Computed values

Si-Si oxidation in SiH2(SiH3)-SiH3 (Si cluster model) by aqueous H2O2 + HCl, 3 further explicit waters, etchant at 1 mol/L, its parts already together, one-step oxidation by DLPNO-CCSD(T)/CBS//B3LYP-D4 plus ωB97M-V/SMD solvation (remark: this method missed its lab check) => Gibbs energy of the reactant complex relative to the separated reactants (25 °C) 30.4 kJ/mol, Gibbs energy of the transition state relative to the separated reactants (2 Si-O bonds form, Si-Si breaks, O-O breaks and H transfer, 25 °C) 136.1 kJ/mol, Gibbs energy of the product complex relative to the separated reactants (25 °C) -477.7 kJ/mol